Simulation summary

- an O vacancy with added H near the interface of amorphous Al2O3 on amorphous InGaZnO4, 2.5 Å into the amorphous InGaZnO4 from interface 2: DFT-r2SCAN (remark: one site in one model; the defect moves or rebonds away from this site; a lower state of another sort isn't counted; a lower structure may be missing; the passivant doesn't stay bonded at the defect; includes a wider rearrangement of the stack; not checked against measurements) H binding energy relative to interstitial H 4.7 Å into a-InGaZnO4, positive if bound, EF at the VBM of a-InGaZnO4 -0.75 eV, binding energy relative to interstitial H 4.7 Å into amorphous InGaZnO4, bound positive, midgap Fermi level of amorphous InGaZnO4 -0.75 eV, binding energy versus interstitial H 4.7 Å into amorphous InGaZnO4, positive if bound, n-type limit with EF at the a-InGaZnO4 CBM -0.75 eV